An ordered monolayer of the thiol C10H5F17S (R-SH → RS* + H*, R = 1H,1H,2H,2H-perfluorodecyl, H* on a surface anion) on bare wurtzite ZnO(10-10) was studied in r2SCAN+rVV10 on rev-vdW-DF2 geometries (remark: not checked against measurements; a small difference, which magnifies errors), where its reaction energy per added molecule (on going from 1.99 to 2.39 per nm², negative if favourable) equals -3.1 eV and its reaction energy per added molecule (on going from 2.39 to 2.98 per nm², negative if favourable) equals -2.8 eV.

A Zn atom (bonded to 4 O; 3.15 Å from the defect) at interstitial H (charge +1; as a hydroxyl; nearest metals Zn at 2.3 Å, Zn at 2.4 Å, Zn at 2.5 Å, Zn at 2.7 Å and Zn at 2.7 Å) in amorphous oxide of Ga and Zn in the atomic ratio 1:5 was studied in r2SCAN (remark: such values missed their lab check; a learned potential made the glass; includes a lasting rearrangement of the glass), where its quadrupole coupling C_Q of ⁶⁷Zn equals 15.5 MHz and its field-gradient asymmetry η equals 0.07.

Within PBE0-D3(BJ)//ωB97X-D3(BJ), the gas-phase ion-pair formation e⁻ + InCl3(NCMe) → InCl2(NCMe)⁺ + Cl⁻ + e⁻ (NCMe: acetonitrile) (remark: not checked against measurements) is found to have a thermochemical threshold energy at 0 K of 7.04 eV.

Within ωB97M-V/SMD//B3LYP-D4, the first intermediate in the aqueous cleavage of the Ge-Ge bond of Ge(GeH3)(SiH3)(OH)-GeH3 (a cluster model of SiGe) by HF2⁻ (3 further explicit waters, etchant at 1 mol/L, direct path with no adduct; at this point: with the bond broken and a new group on the center) is found to have a Ge-Ge Wiberg bond order (bond to the leaving group) of 0.06, an intrinsic atomic orbital charge on the central Ge of 0.90 e, an intrinsic atomic orbital charge on the leaving Ge of -0.37 e and a Ge-F Wiberg bond order (new bond) of 0.55.

Within transition-state theory with Eckart tunneling on PW6B95-D3(BJ)//ωB97X-D3(BJ) (ωB97X-V for some structures), the gas-phase reaction Ru(C6H6) + Si(NH2)4 → RuH(NHSi(NH2)3)(C6H6) (second reactant: a molecular model of an amino group; surface modeled: silicon nitride) (remark: not checked against measurements; in ωB97M-V at 300 °C it's limited by collisions, so only an upper bound; another of the model's groups binds in the highest saddle, which may lie too low; needs a change of spin, so may be far slower; overstated, as the saddle lies below the reactants) is found to have a log10 of the rate constant in cm³ molecule⁻¹ s⁻¹ (100 °C, singlet path, high-pressure limit) of -9.5, a log10 of the rate constant in cm³ molecule⁻¹ s⁻¹ (200 °C, singlet path, high-pressure limit) of -9.5, a log10 of the rate constant in cm³ molecule⁻¹ s⁻¹ (300 °C, singlet path, high-pressure limit) of -9.5 and a log10 of the rate constant in cm³ molecule⁻¹ s⁻¹ (400 °C, singlet path, high-pressure limit) of -9.7.

Within B2GP-PLYP-D3(BJ)//ωB97X-D3(BJ), the gas-phase dissociation SiH3(OEt) → SiH2(OEt) + H (remark: not checked against measurements) is found to have a bond dissociation energy at 0 K of 3.84 eV.

a single Pt_Si defect in the first atomic layer of Co/Si-terminated CoSi(100) was studied in rev-vdW-DF2, where its height of Pt above the clean surface's top atoms equals 0.22 Å, its displacement of Pt from the lattice site equals 0.29 Å, its distance from Pt to the nearest Co equals 2.46 Å, its distance from Pt to the nearest Si equals 2.59 Å, its Bader charge of Pt equals -0.59 e and its largest displacement of a host atom equals 0.15 Å.

Within PBEsol, the band of the torsion of OH bonded to Si (the lower in wavenumber of 2 such; one mode per cell) at the reacting site after the step O-H* + SiMe3(NMe2) → O-SiMe2(NMe2)* + CH4 on a-SiO2 terminated by OH at an areal density of 4.1 nm⁻² (cell area 1.5 nm²) (remark: not checked against measurements; one small patch, and a learned potential made the glass; the product may have lower forms) is found to have an infrared intensity (per cell, field normal to the surface) of 5.2 km/mol.